DFT results

Within transition-state theory on r2SCAN+rVV10, the reaction O-H* + MoCl5 → O-MoCl4* + HCl on OH-terminated amorphous SiO2 (4.1 OH nm⁻²) (1.45 nm² slab cell, gas phase at 10 Pa) (remark: this method missed its lab check on sticking probabilities; a lower path may exist; one patch of a glass that a learned potential made; the slab has a lower form) is found to have an activation energy for reaction out of the adsorbed state from the Arrhenius equation at 250 °C of 0.61 eV, a log10(ν / s⁻¹) of the reaction out of the adsorbed state at 250 °C of 13.2, a log10 of the rate constant from the adsorbed state in s⁻¹ at 250 °C of 7.4, a log10 of the reverse rate constant in s⁻¹ at 250 °C of 10.0 and a log10 of the reaction probability per surface collision at 250 °C of -1.0.